- Al6PAs5 in P-4m2, under 4 GPa pressure: r²SCAN lowest optical phonon at the zone centre (negative if imaginary) 68.70 cm⁻¹, mean lattice thermal conductivity at 300 K 60.90 W/(m K), lattice thermal conductivity across the c axis at 300 K 67.42 W/(m K), lattice thermal conductivity along the c axis at 300 K 47.85 W/(m K), mean lattice thermal conductivity at 300 K with a single isotope of each element 60.90 W/(m K)
- Hf2AlC in R3m, at the lattice parameters of Hf2GaC: PBEsol lowest optical phonon at the zone centre (negative if imaginary) 144.1 cm⁻¹
- Rh2CuSn in P4/mmm: PBEsol lowest optical phonon at the zone centre (negative if imaginary) 72.14 cm⁻¹, resistivity from phonons at 300 K (in the basal plane) 14.14 μΩ cm, resistivity from phonons at 300 K (along c) 12.34 μΩ cm, electron-phonon coupling constant λ 0.146, electrons' mean free path at 300 K 16.02 nm
- Ti4AlO2S in P-6m2: RPA@r2SCAN formation energy -1.73 eV/atom
- CdPbN2 in I-42d: vdW-DF-cx lowest optical phonon at the zone centre (negative if imaginary) 77.57 cm⁻¹
- InGa2AlAs4 in Amm2, -3% uniaxial strain along [100]: PET-OMat-S (machine-learned potential) energy relative to the unstrained cell 6.561 meV/atom, uniaxial stress, positive in tension -2.828 GPa
- YTlSTe in R3m: PBEsol (remark: doubtful: two programs disagree under PBEsol) lattice thermal conductivity along the c axis at 300 K 0.751 W/(m K)
- K2TiRuO6 in Amm2: HSE06 (remark: doubtful: it includes the strain energy of another functional's geometry) formation energy -1.74 eV/atom
- InGa3Al2Sb6 in C222: r²SCAN hole mass (harmonic mean over directions) 0.128 m_e
- half-Heusler LiMgSb in F-43m: PBEsol shear modulus (Hill average) 26.67 GPa, Young's modulus (Hill average) 65.15 GPa, elastic constant C11 68.66 GPa, elastic constant C12 24.20 GPa, elastic constant C44 30.11 GPa
- Mg2LaScMn4Al2 in C222: PBEsol magnetic moment 0.42 μB/atom
- CdInPSe in R3m: r²SCAN elastic Debye temperature 240.9 K
- KCuH2 in I-42d: PBEsol volume 13.1 Å³/atom
- Li2GeSe3 in Imm2: HSE06 density 3.793 g/cm³, mean distance to the nearest neighbour 2.394 Å, lattice constant a 3.910 Å, lattice constant b 12.12 Å, lattice constant c 5.975 Å, mean distance from the Se site to its 4 nearest neighbours 2.489 Å
- Na2ZnSiSe2S2 in C2: r²SCAN hole mass (harmonic mean over directions) 0.667 m_e, shear modulus (Hill average) 13.47 GPa, Young's modulus (Hill average) 34.94 GPa, Poisson's ratio (Hill average) 0.297, longitudinal speed of sound in a polycrystal 3.806 km/s
- Cd3Hg3Se2Te4 in Cm: r²SCAN volume 33.2 Å³/atom
- ordered CsLaZn0.5Cd0.5Te3 in Amm2: r²SCAN formation energy -1.39 eV/atom
- Mg2HgO3 in Cmcm: HSE06 density of states within about 0.4 eV of the Fermi level 0.027 states/eV per atom
- Sr3Zn3BiAs2H3 in R3, under 10 GPa pressure: PBEsol volume 16.4 Å³/atom
- BaAgGe3 in I4mm: PBEsol formation energy -0.41 eV/atom
- Fr2Ag5AuS4 in C2/m: PBEsol (remark: doubtful: the cell and its end members may not have kept one structure) energy of mixing from FrAg3S2 and FrAu3S2 in the P-3m1 structure -5.125 meV/atom
- SnHfO3 in R3m: LAK volume 14.6 Å³/atom
- Ti2Ru in Cmcm: PET-OMAD-S (machine-learned potential) energy relative to the P4/mmm structure -32.88 meV/atom
- SnPtO4 in Cmmm: MACE-MPA-0 (machine-learned potential) volume 12.0 Å³/atom